According to DFT (r2SCAN), Si2ON2 (space group Cmc21) (remark: signs depend on the cell's orientation) has a lattice contribution to the linear electro-optic coefficient r42 of -0.12 pm/V and a lattice contribution to the linear electro-optic coefficient r33 of -0.01 pm/V.
According to DFT (r2SCAN), wurtzite aluminium arsenide (space group No. 186) (remark: signs depend on the cell's orientation) has a lattice contribution to the linear electro-optic coefficient r33 of 0.84 pm/V, a lattice contribution to the linear electro-optic coefficient r51 of -0.23 pm/V and a lattice contribution to the linear electro-optic coefficient r13 of -0.30 pm/V.